Calculated properties

Within r²SCAN, the (101) surface of Sc3Ru2Al (P4/mmm) (9.2 Å thick layer) is found to have a density of states N(E) averaged over approximately E_F ± 0.2 eV of 0.695 states/eV per atom.